DFT results

DFT-r2SCAN predicts that a-InGaZnO4 (cooled at 3 K/ps) with interstitial O (charge -2, as an oxide ion, with O bonded to Ga at 1.96 Å, Zn at 1.97 Å, In at 2.11 Å) (remark: a learned potential made the glass) has a highest harmonic wavenumber of the defect's atoms, with the host held of 571 cm-1 and a Bader charge of that O of -1.32 e.